First-principles data

1. In1 Pr2 Pt2 (P4/mbm, No. 127): r2SCAN, with independent particles film's extinction coefficient k at 193 nm 2.01, film's refractive index n at 193 nm 1.37, thickness for an optical density of 3 at 193 nm 55 nm
2. Co4 Sc5 Zr1 (P4/mmm, No. 123): r2SCAN, with independent particles film's extinction coefficient k at 193 nm 2.01, film's refractive index n at 193 nm 1.02, thickness for an optical density of 3 at 193 nm 56 nm